We ran DFT (r2SCAN) on VW3 (Fm-3m, cubic) and found that its lattice constant a is 6.252 Å, its density is 16.37 g/cm³, its mean distance to the nearest neighbour is 2.707 Å and its shortest distance between two atoms is 2.707 Å.
When the (100) surface of Ca2Cu3O5 (Cmmm) (7.7 Å film) is calculated with HISS, the computed band gap is 0.0 eV.
When La4Pt (I4/m, tetragonal) is calculated with MS0 (remark: doubtful: the average over energy may be far from the value at the Fermi level itself, and can even change the other way), the density of states within about 0.4 eV of the Fermi level is 1.236 states/eV per atom.
We ran hybrid DFT (HSE06) on neutral strontium on the titanium site in Sr2TiTaO6 (Fm-3m, cubic) (40-site supercell) and found that its density of states within about 0.4 eV of the Fermi level is 0.088 states/eV per atom.
We ran MACE-MPA-0 (machine-learned potential) on Lu2Cu2O5 (C2/m, monoclinic) and found that its formation energy is -2.4 eV per atom.
We ran DFT (r2SCAN) on Ti4NiCu (P4/mmm) and found that its volume is 15 Å³ per atom.
When a (100) slab of Fe10Si (around 10 Å in thickness) is calculated with optB88-vdW, the density of states within about 0.2 eV of the Fermi level is 0.964 states/eV per atom, the spin polarisation near the Fermi level is -16.31 % and the largest spin moment on one atom is 2.963 μB.
When a neutral vacancy on the bismuth sublattice in YAg9Bi2 (P-1, triclinic) (36-site supercell) is calculated with vdW-DF2, the density of states within about 0.4 eV of the Fermi level is 0.427 states/eV per atom.
When Sr3ScCrO6 (R-3c) is calculated with DFT (PBEsol) (remark: not the ground state), the largest spin moment on one atom is 2.368 μB.
When MgZr2Ir3 (P4/mmm, tetragonal) is calculated with DFT (PBEsol) (remark: without LO-TO splitting), the highest zone-center phonon frequency is 348 cm⁻¹.
When the (001) face of PtCuZn3 (C2/c, monoclinic) (slab thickness = 4.3 Å) is calculated with AM05 (remark: doubtful: it includes the strain energy of another functional's geometry), the surface energy is 1.6 J/m².
When HfTiZnN (Cmcm, orthorhombic) is calculated with DFT (PBEsol), the bulk modulus is 170 GPa.
We ran hybrid DFT (HSE06) on a substitutional rhenium impurity at the titanium site in C11b Ti2Pd (1 out of 18) and found that its substitution energy is 0.8 eV.
We ran DFT (PBEsol) on a neutral vacancy on the tin sublattice (site 1 of 3) in LaTa6Sn6 (P6/mmm, hexagonal) (26-atom supercell, referenced to the pure elements) and found that its formation energy is 4.1 eV.
When neutral palladium on the tin site in Pd4Sn (Fdd2, orthorhombic) (palladium-rich, 30 atoms/cell) is calculated with DFT (r2SCAN), the formation energy is 0.0 eV.
We ran DFT (PBEsol) on a substitutional yttrium impurity at the barium site (next to 5 Ba and 4 Ga) in Ba4AuGa (P4/mmm, tetragonal) (1 out of 16) and found that its density of states within about 0.4 eV of the Fermi level is 0.946 states/eV per atom.
We ran HSE12s on SmMoO4 (I4_1/amd, tetragonal) and found that its net magnetic moment is 1.0 μB per atom.
When the (010) face of Ti4TaMn (C2/m, monoclinic) (slab thickness = 8.9 Å) is calculated with DFT (r2SCAN), the work function is 4.4 eV.
When a neutral oxygen self-interstitial in Zr8NO3 (C2/m, monoclinic) (36-site supercell) is calculated with r²SCAN-L, the density of states within about 0.4 eV of the Fermi level is 0.433 states/eV per atom.
When the (110) face of LaScGa2 (Fm-3m, cubic) (slab thickness = 5.0 Å) is calculated with HISS, the computed band gap is 0.0 eV.
When the (101) face of LaAuO (P4/nmm, tetragonal) (slab thickness = 14.1 Å) is calculated with hybrid DFT (HSE06), the computed smallest direct gap is 0.933 eV.
When a substitutional strontium impurity at the rubidium site in Cs3RbHg2Sn2 (Pm, monoclinic) (1 out of 4) is calculated with DFT (r2SCAN), the computed widest gap near the Fermi level is 0.288 eV and the computed gap between filled and empty levels is 0.000 eV.
We ran MACE-MPA-0 (machine-learned potential) on Li substituting for Ge in D019 Fe3Ge (P63/mmc) (1 in 6) and found that its substitution energy is 1.0 eV.
When the (001) face of Zr6Zn5In (Immm, orthorhombic) (slab thickness = 6.5 Å) is calculated with hybrid DFT (HSE06), the computed band gap is 0.0 eV.
We ran DFT (r2SCAN) on the (001) face of LaIr4Ge6 (I-42m, tetragonal) (slab thickness = 8.9 Å) and found that its surface energy is 1.2 J/m².
We ran DFT (LDA) on the (010) surface of VCr3 (Cmcm) (8.0 Å film) and found that its work function is 4.8 eV.
When Ti8Si2CN3 (Cm, monoclinic) is calculated with hybrid DFT (HSE06), the formation energy is -1.3 eV per atom.
We ran EAM (force field) on Ni6Co2Cu3Al (Immm, orthorhombic) and found that its bulk modulus is 145 GPa.
We ran r²SCAN+SOC on the (100) face of LaRuIrB2 (I-4m2, tetragonal) (slab thickness = 7.8 Å) and found that its density of states within about 0.2 eV of the Fermi level is 0.483 states/eV per atom.
We ran DFT (r2SCAN) on the (0001) face of Sc2Hf2Co3 (R-3m, rhombohedral) (slab thickness = 14.0 Å) and found that its computed band gap is 0.0 eV.
We ran rev-vdW-DF2 on the (100) face of Ca3Ag2Zn (Cmmm, orthorhombic) (slab thickness = 10.2 Å) (remark: doubtful: it includes the strain energy of another functional's geometry) and found that its surface energy is 0.7 J/m².
When the (0001) face of Ta3Te4 (P6_3/m, hexagonal) (slab thickness = 5.3 Å) is calculated with HISS, the computed band gap is 0.0 eV.